DFT results

Calculations on Ga6Zn12Au (R-3) with r2SCAN meta-GGA yield a lightness (L*) of 90, a CIELAB a* of 0.00, a CIE b* of -1 and a C*ab of 2.
Calculations on NbTi2HfN4 (P2/m) with r2SCAN meta-GGA yield a lightness (L*) of 92, a CIELAB a* of -4, a CIE b* of 23 and a C*ab of 23.
Calculations on Sc2Zn5Sn (Cmcm) with r2SCAN meta-GGA yield a lightness (L*) of 77, a CIELAB a* of 3, a CIE b* of 2 and a C*ab of 4.
Calculations on Al3NiCo2 (P4/mmm) with r2SCAN meta-GGA yield a lightness (L*) of 72, a CIELAB a* of 1, a CIE b* of 5 and a C*ab of 5.
Calculations on Y3RhCu3 (C2/m) with r2SCAN meta-GGA yield a lightness (L*) of 79, a CIELAB a* of 0.00, a CIE b* of 5 and a C*ab of 5.
Calculations on AuSb2As (Cm) with r2SCAN meta-GGA yield a lightness (L*) of 90, a CIELAB a* of -2, a CIE b* of -1 and a C*ab of 2.
With r2SCAN meta-GGA, we obtain for Sc2Ca2Ge2O (I4/mmm) a lightness (L*) of 68, a CIELAB a* of 5, a CIE b* of -7 and a C*ab of 8.
Calculations on Al6WGe (Pm-3) with r2SCAN meta-GGA yield a lightness (L*) of 80, a CIELAB a* of 2, a CIE b* of -3 and a C*ab of 3.